Simulation summary

zinc-blende gallium antimonide (space group F-43m), (110) plane strained biaxially by +3%, remaining dimensions unchanged by GGA-PBEsol => energy relative to the unstrained cell 18.64 meV/atom, mean in-plane stress, positive in tension 3.285 GPa
ordered HgS0.5Te0.5 (space group P-4m2), (001) plane strained biaxially by +3%, remaining dimensions unchanged by r2SCAN meta-GGA => energy relative to the unstrained cell 16.18 meV/atom, mean in-plane stress, positive in tension 2.637 GPa